compound & symmetry & functional & result \\
\hline
Hf2V3Ag & R-3m & MACE-MPA-0 (machine-learned potential) & atomic volume 16.9 Å3/atom \\
B2CSe & I-42d & PBEsol & Debye temperature from elastic wave velocities 947.0 K \\